Within r2SCAN+U+rVV10, W4PCl11 in P1, triclinic is found to have a rate of change of the band gap with pressure of -121 meV/GPa, a theoretical volumetric deformation potential of the energy gap of 1.91 eV, a theoretical slope of the minimum direct gap vs. ln(V/V_0) of 1.82 eV, a fractional change in magnetic moment per fractional change in volume of 0.26 and a hydrostatic bulk modulus of 15.8 GPa.
NbZnAl in Amm2, orthorhombic was studied in r²SCAN, where its shear modulus G equals 110 GPa, its elastic modulus (E) equals 268 GPa, its Poisson's ratio ν equals 0.21, its ρ_calc equals 6.76 g/cm³, its hydrostatic bulk modulus equals 156 GPa and its universal anisotropic index equals 0.03.
La2Ni4CuSi3 in P-4m2, tetragonal was studied in r²SCAN, where its distance between the nearest nickel and silicon atoms equals 2.36 Å, its distance between the nearest nickel and copper atoms equals 2.39 Å and its distance between the nearest lanthanum and nickel atoms equals 3.12 Å.
Within r2SCAN+rVV10, C6H5Br3Se in C2/c is found to have a conduction-band effective mass at 3° from the c axis of 0.36 mₑ, an effective mass of conduction electrons along a direction inclined 3° to the reciprocal lattice vector a* of 0.54 mₑ and a b-axis electron effective mass of 21 mₑ.
Ta3CS3 in P21/m, monoclinic was studied in r²SCAN, where its volume-specific absorption cross-section σ_abs/V of a small sphere in H₂O (400–700 nm) equals 16 μm²/μm³ and its volume-specific absorption cross-section σ_abs/V of a small sphere in H₂O (700–1350 nm) equals 5.1 μm²/μm³.
Within r²SCAN, Mg2Pd3Au2 in C2/m, monoclinic (remark: metallic, and in good metals electrons carry most of the heat) is found to have a bulk modulus divided by modulus of rigidity of 3.01, a longitudinal sound velocity of 4.07 km s⁻¹, a transverse elastic wave velocity v_t of 1.95 km s⁻¹, an average sound velocity of 2.19 km s⁻¹, a Debye temp. of 259 K and a minimum lattice thermal conductivity of 0.70 W m⁻¹ K⁻¹.
Within r2SCAN+rVV10, BaPt2As in I-42d, tetragonal is found to have an E_form of -0.83 eV/atom.
Within r²SCAN, ordered MgPdIn0.5Ga0.5 in Pmc21, orthorhombic is found to have a number of electrons in occupied 4s states per Ga atom of 1.3, a centre of gravity of the occupied Ga 4s states with respect to the Fermi energy of -6.42 eV, a number of electrons in occupied 4p states per Ga atom of 2.6 and a centre of gravity of the occupied Ga 4p states with respect to the Fermi energy of -3.19 eV.
Pd6AlGe in P4/mmm, tetragonal was studied in r²SCAN, where its shear modulus G equals 51.5 GPa, its elastic modulus (E) equals 141 GPa, its Poisson's ratio ν equals 0.37, its ρ_calc equals 10.5 g/cm³, its hydrostatic bulk modulus equals 179 GPa and its universal anisotropic index equals 1.4.
RbK2CrF6 in P21/c, monoclinic was studied in HSE, where its maximum absolute site-projected moment within Cr spheres equals 2.44 μ_B.
NiSc2NpO8 in C2/m, monoclinic was studied in r2SCAN+U shifted to the HSE06 gap, where its theoretical absorption onset energy minus bandgap equals 0.31 eV, its photon energy at which the direct absorption coefficient reaches 10 μm⁻¹ equals 3.05 eV, its absorption coefficient at 589 nm from direct transitions equals 0.00 per μm and its η_max of an ideal 0.5 μm thick solar cell (direct transitions only) equals 13.9 %.
NiSiSe in Pca21, orthorhombic was studied in HSE, where its theoretical bandgap equals 0.36 eV.
GeP2 in Pbam, orthorhombic was studied in r2SCAN+rVV10 shifted to the HSE06 gap, where its n (E ∥ a, λ = 589 nm) equals 3.62, its n_b(589 nm) equals 3.67 and its c-axis refractive index at 589 nm equals 3.69.
ordered Ba0.5Ca0.5CuP in P-3m1, trigonal was studied in r²SCAN, where its worst-axis ρ_0λ equals 299 ×10⁻¹⁶ Ω m².
KAuHfTe3 in P21/m, monoclinic was studied in r2SCAN+rVV10, where its occupied Te 5s band center relative to the valence band maximum equals -11.60 eV, its number of electrons in occupied 5p states per Te atom equals 4.6 and its occupied Te 5p band center relative to the valence band maximum equals -3.03 eV.
ordered RbAsSe1.5S0.5 in P1, triclinic was studied in HSE, where its theoretical bandgap equals 2.25 eV.
CsSnSeS2 in P-1, triclinic was studied in r2SCAN+rVV10, where its V_zz at the Se nucleus equals 48.9 ×10²¹ V/m² and its η_Q(Se) equals 0.97.
BaSr2LaPd in P4/mmm, tetragonal was studied in r²SCAN, where its real relative permittivity (n² − k²) at 633 nm equals -4.7 and its ε_2 at 633 nm equals 11.
Within r²SCAN, TiW6Cr in P4/mmm, tetragonal is found to have an unscreened Drude plasma frequency ħω_p of 5.96 eV, a first (lowest) plasmon energy of 15.84 eV, a quasi-static Q_LSPR (−ε_1/ε_2) at 633 nm of 0.06, an opaque-surface solar absorptance α_sol of 37 %, a daylight transmittance of a 10 nm film of 17 % and a hyperbolic bandwidth of 0.00 eV.
Within r2SCAN+rVV10, ordered Hg0.5Zn0.5Se0.5S0.5 in R3m, rhombohedral is found to have a number of electrons in occupied 3p states per S atom of 5.1 and an occupied S 3p band center relative to the valence band maximum of -2.78 eV.
Within r²SCAN, TiFe2Pt3 in Pmmm is found to have a Bader partial charge averaged over Ti sites of 1.51 e, a Bader partial charge averaged over Fe sites of 0.69 e and a Bader partial charge averaged over Pt sites of -0.96 e.
The 193Ir Mössbauer resonance in Sr2Ir4AlGe3 in P-4m2, tetragonal was studied in r²SCAN, where its average isomer shift relative to Ir metal equals 0.32 mm/s.
BaCe2ZnP4 in Cmcm was studied in r2SCAN+rVV10, where its absolute value of eQV_zz/h at the zinc nucleus equals 4.91 MHz and its highest zero-field quadrupole resonance frequency of the Zn nuclei equals 1.45 MHz.
Within r2SCAN+U, Sr2VO4 in P21/c is found to have a single-crystal elastic constant C46 of -9.0 GPa.